* BiIn₂ (space group P6₃/mmc, No. 194), point defect V_In⁰ (11-fold site), supercell of 36 atoms, under indium-rich conditions: r2SCAN+D4 (remark: doubtful: it includes the strain energy of another functional's geometry) formation enthalpy 0.1 eV
* HfO₈Ti₂Zr (space group Pmm2, No. 25), point defect Hf_Ti⁰ (site 2 of 2), 24-atom supercell, referenced to the pure elements: DFT-r2SCAN formation enthalpy -1.3 eV
* Ge₂Si (space group Pm, No. 6), point defect Oᵢ⁰, supercell of 24 atoms, under silicon-rich conditions: MS2 (remark: doubtful: it includes the strain energy of another functional's geometry) formation enthalpy -3.2 eV
* WMo3S8 (space group Pmm2), neutral Mo interstitial, 24-atom cell, from the pure elements: r2SCAN+D3(BJ) (remark: doubtful) formation enthalpy 2.4 eV